{"compound": "LaNi2Sn2", "space_group": "#139", "method": "GGA-PBE", "ρλ along the c-axis [10⁻¹⁶ Ω m²]": 10.05}
{"compound": "NbWS3Se", "space_group": "#156", "method": "PBE+D3(BJ)", "ρλ along the c-axis [10⁻¹⁶ Ω m²]": 127.7}
{"compound": "PdPt2", "space_group": "P-3m1", "system": "on the lattice of PdNi2", "method": "GGA-PBEsol", "ρλ along the c-axis [10⁻¹⁶ Ω m²]": 3.362}
{"compound": "ε-ZrH2", "space_group": "#139", "system": "at p = 12 GPa", "method": "LDA", "ρλ along the c-axis [10⁻¹⁶ Ω m²]": 17.32}